According to r2SCAN, TiVMn₂B₂ (space group No. 42) (shear strain of +1.5% between the [010] and [100] directions) has a total magnetic moment per atom of 0.5 μB/atom.
At the PBEsol level, Ba2FeNbO6 (space group P4/mmm) (+1.6% biaxial strain in the (001) plane) shows a total magnetic moment per atom of 0.4 μB/atom.